Q: What does RPBE give for the (111) facet of NiCu3 intermetallic in Pm-3m, no. 221 (remark: on (111), with the saddle 0.13 eV below the gas)?
A: The activation barrier Ea for dissociating gaseous H2S on the surface, calculated with the RPBE functional is 0.00 eV.

Q: What does RPBE give for Pt10As3Te17 (001) in P-1, no. 2 (remark: on the As3Te7 side of (001), S next to As, H to Te)?
A: The activation barrier Ea for dissociating gaseous H2S on the surface, calculated with the RPBE functional is 0.48 eV, the ETS for H2S dissociation in RPBE is 0.48 eV and the RPBE dissociative adsorption energy of H2S (adjacent fragments) is 0.28 eV.

Q: What does RPBE give for the (0001) facet of Ag10Hg3In3 intermetallic in P-3m1, no. 164 (remark: on (0001), S next to Ag, H to Hg)?
A: The activation barrier Ea for dissociating gaseous H2S on the surface, calculated with the RPBE functional is 1.48 eV and the ETS for H2S dissociation in RPBE is 1.48 eV.